Calculations on tetragonal Ni4Pt4Cu [I4/mmm, No. 139] with DFT-LDA yield an electronic DOS in a window of about ±0.4 eV centered on the Fermi energy of 1.628 states/eV per atom, a spin polarisation of the electronic states near the Fermi level of -31.10 % and a maximum local spin moment of 0.580 μB.

Calculations on the tetragonal CaCoNiSi2 (100) surface [I-4m2, No. 119] (thickness t = 5.8 Å) with rMS-RPBEl (remark: doubtful: it includes the strain energy of another functional's geometry) yield a surface energy γ of 1.53 J m-2.

With HSE, we obtain for Hg substituting for Ag in chalcopyrite AgGaSe2 [I-42d] (1 in 10) a calculated width of the largest electronic gap close to EF of 1.092 eV and a calculated E_LUMO − E_HOMO of 0.000 eV. In experiments on undoped AgGaSe2 (I-42d), the band gap is 1.8 eV.

Calculations on a neutral H interstitial in Pb3Sn2S5 [Immm] (30-atom cell, from the pure elements) with r²SCAN yield a ΔEf of 1.17 eV.